HSE06 predicts that Sc on Al's site next to a vacancy of N in wurtzite AlN (space group P63mc) (charge 0, spin 1/2, about Cs symmetry, nucleus: Al with 4 N at 1.86 to 1.90 Å, 3.26 Å from the atom with the most spin, mean of 2 alike) (remark: the isotropic part lacks core polarization) has a smallest-magnitude principal value of the ²⁷Al hyperfine tensor of 8.68 MHz, an aluminum-27 A-tensor principal value ranked second by magnitude of 8.69 MHz and a largest-magnitude principal component of A(²⁷Al) of 11.1 MHz.